{"formula": "tetragonal Ta8Co", "sg": "I4/mmm", "xc": "DFT-r2SCAN", "interband ε2 (0.5 eV)": 128, "interband ε2 (0.75 eV)": 66, "interband ε2 (1 eV)": 41, "interband ε2 (1.25 eV)": 29, "interband ε2 (1.5 eV)": 24, "interband ε2 (2 eV)": 23}